DFT results

crystal, system, functional, remark, result
diffusion of the Al self-interstitial along the coincidence interface of NiAl(110) with two sheets of graphene, "matched at 9:20 surface cells, rotated by 30°, graphene strained by 0.8% and -1.2%", r2SCAN+rVV10, the same calculation in r2SCAN missed its lab check; an idealized interface, barrier height for diffusive migration along [001] 0.72 eV; barrier height for diffusive migration along [1-10] 0.85 eV
gaseous AlCl2(OtBu), name: (tert-butoxo)dichloroaluminium, ωB97M-V without VV10//ωB97X-D3(BJ), -, molecular dipole moment 2.29 D